DFT results

Co2PdPtNi5 intermetallic (P-1), P-1 order with 100% unlike pairs by PET-OMat-S (machine-learned potential) => heat of formation 0.0 eV per atom
Mn2IrN (P-6m2) by r2SCAN meta-GGA (remark: doubtful: a missing or small moment may come from starting with too little spin, or none) => heat of formation -0.1 eV per atom
CdAg3 intermetallic (Pnma) by PET-OMAD-S (machine-learned potential) => heat of formation 0.0 eV per atom
ScPt2Ga intermetallic (Cmcm) by r2SCAN meta-GGA => heat of formation -1.1 eV per atom
VNi5As (vanadium nickel arsenide) (P4/mmm) by DFT (PBEsol) => heat of formation -0.2 eV per atom
Al2Li2SiS6 (Cc) by SOGGA (remark: doubtful: it includes the strain energy of another functional's geometry) => heat of formation -1.1 eV per atom
V6NiP (P-3) by HSE06 hybrid DFT (remark: doubtful: it includes the strain energy of another functional's geometry) => heat of formation -0.4 eV per atom
MgIn (C2/m) by TPSS (remark: doubtful: it includes the strain energy of another functional's geometry) => heat of formation -0.1 eV per atom